compound; space group; case; measured; method; work function φ [eV]
Sc₂Co₃Al₉; C2/c; (100) facet, NSP calculation; -; DFT (r2SCAN); 4.41
CsTa₁₃GaTe₄; Pmmm; (001) facet; -; DFT (r2SCAN); 1.14
A15 Mo₃Ir; -; (210) facet; -; DFT (r2SCAN); 4.47
La₃SbP₂; Immm; (001) facet; -; r2SCAN+rVV10; 3.74
Ti₂Cu₁₂O; P-3; (0001) facet; -; DFT (r2SCAN); 4.15
ScTiN₂; P6₃/mmc; (10-10) facet; -; DFT (r2SCAN); 3.17
ErRh₃Be₂; Imma; (121) facet; -; DFT-PBEsol; 4.39
MnIrGa; P6₃/mmc; (0001) facet; -; DFT (r2SCAN); 3.93
K₂La₅In₂Te₆; P-3m1; (10-15) facet; -; r2SCAN+rVV10; 3.21
Sc₂ZrGe₃; Pnma; (001) facet; -; DFT (r2SCAN); 3.65
Ti₂AuO; P6₃/mmc; (10-10) facet; -; DFT (r2SCAN); 3.72
Ba₃Ta₅O₁₅; P4/mbm; (101) facet; -; DFT (r2SCAN); 2.39
OsGe2; C2/m; (10-1) surface; -; r2SCAN+rVV10; 4.75
Ti₂Fe₃Zn; P-3m1; (01-11) facet; -; DFT (r2SCAN); 3.62
Mo₂N (dimolybdenum nitride); I4₁/amd; (105) facet; Mo2N (phase not stated): work function = 5.33 eV; DFT (r2SCAN); 3.83
MgAl₂Ge₂; P-3m1; (01-11) facet; -; DFT (r2SCAN); 3.83
Ti₂C (dititanium carbide); P-3m1; (01-13) facet; -; DFT (r2SCAN); 3.74
La₃GeTe₂; I4/mmm; (001) facet; -; DFT (r2SCAN); 3.10
Zr3Ta2Ga3C; Cmcm; (201) surface; -; DFT (r2SCAN); 3.72
Nb₂RePtB₅; P-3m1; (01-17) facet; -; DFT (r2SCAN); 4.59
YZr₂NbSnC₃; P6₃mc; (10-10) facet; -; DFT (r2SCAN); 3.31
RuIr2Zn9; R-3m; (0001) surface; -; DFT (r2SCAN); 4.73
CaScHf₂ON₃; P4/nmm; (001) facet; -; DFT-PBEsol; 2.81
Lu₂NiSn₆; Cmmm; (130) facet, NSP calculation; -; DFT (r2SCAN); 4.37